Simulation summary

Tl2CdTe2 (space group R-3m) by HSE06 => calculated band gap 0.00 eV
Na2MnTe2 (space group Ibam) by HSE06 => calculated band gap 2.89 eV
Hg2GeO4 (space group Fddd) by r2SCAN+U => enthalpy of formation -1.09 eV per atom
BeC4O (space group P3m1) by PBE => cell volume per atom 6.2 A^3/atom
Rh6BeAs4 (space group P-6m2) by r2SCAN => net magnetization 0.00 μB per atom
BeHCl (space group P21/c) by r2SCAN+rVV10 => calculated smallest direct bandgap minus fundamental bandgap of an isolated layer 0.11 eV, ionisation energy of a free-standing layer 7.79 eV, vacuum level offset ΔE_vac between the two sides of an isolated layer 0.00 eV, calculated band gap shift of the free-standing single layer relative to the bulk 0.23 eV, total magnetic moment per area of an isolated single layer 0 μB per nm²
Gd4BiO4Cl (space group Cmmm) by r2SCAN+rVV10 => net magnetization 0.00 μB per atom
Ni3GeAs5 (space group Pmn21) by r2SCAN => enthalpy of formation -0.24 eV per atom